DFT results

When TiCu4SiSe2Te4 (space group Cm) is calculated with r2SCAN meta-GGA, the volume is 23.7 Å³ per atom.
When Sc substituting for Ti in HfTiMoSi6 (space group P2) (1 in 4) is calculated with optPBE-vdW, the density of states within about 0.4 eV of the Fermi level is 0.304 states/eV per atom.
When the (11-20) surface of NiAs-type AlP (space group P63/mmc) (7.2 Å film) is calculated with OFR2, the calculated band gap is 0.00 eV. In experiments on bulk AlP (F-43m), the band gap is 2.45 eV (300 K).
We ran HSE06 hybrid DFT on the (10-10) face of intermetallic ScTiNi (space group P-62m) (film thickness 14.5 Å) (remark: doubtful: it includes the strain energy of another functional's geometry) and found that its surface energy is 2.16 J/m².
We ran r²SCAN+rVV10 on P2WO8 (space group P-3m1) and found that its calculated smallest direct gap is 2.156 eV.
We ran GGA-PBEsol on a neutral vacant O site (site 2 of 2) in MgCO3 (space group P321) (45 atoms/cell) and found that its calculated widest gap near the Fermi level is 3.428 eV and its calculated gap between filled and empty levels is 3.428 eV.
We ran GGA-PBEsol on a film with its surfaces parallel to the (001) planes of cesium gold telluride CsAuTe (about 14 Å thick, with sodium in place of the outermost cesium) and found that its electron affinity is 3.59 eV.
When La10Ge3As3 (space group P-62m) is calculated with r2SCAN meta-GGA, the lattice constant a is 9.090 Å and the lattice constant c is 6.640 Å.
When the (001) face of intermetallic Zr3Au2Zn4 (space group C2/m) (film thickness 21.0 Å) is calculated with HSE06 hybrid DFT, the work function is 4.18 eV.
When Cu2AlS3 (space group Cm) is calculated with r²SCAN+SOC, the density of states within about 0.4 eV of the Fermi level is 0.532 states/eV per atom.
When the (10-10) face of tungsten cobalt germanide WCoGe (space group P-62m) (film thickness 5.2 Å) is calculated with r²SCAN+rVV10, the work function is 4.53 eV.
We ran r2SCAN meta-GGA on a substitutional Lu impurity at the Ta site in M-type TaGdO4 (substitution level 1/4) and found that its substitution energy is 4.08 eV.
When a substitutional Al impurity at the Ge site (3-fold site) in lanthanum platinum germanide LaPtGe2 (space group P2_1/m) (substitution level 1/16) is calculated with PET-MAD-S 1.6 (machine-learned potential), the substitution energy is -0.01 eV.
We ran HSE06 hybrid DFT on a neutral vacant Te site in a sheet of ZrTeS4 (36 atoms/cell) and found that its ionization potential is 6.69 eV.
When the (11-20) face of ordered Hg0.2Zn0.8S0.2Te0.8 (space group R3m) (film thickness 6.4 Å) is calculated with r²SCAN+rVV10, the calculated smallest direct gap is 1.906 eV.
When a substitutional Al impurity at the Ti site in magnesium titanium tantalum oxide MgTiTa2O8 (space group C2) (substitution level 1/4) is calculated with r²SCAN+D3(BJ), the calculated widest gap near the Fermi level is 3.197 eV and the calculated gap between filled and empty levels is 0.000 eV.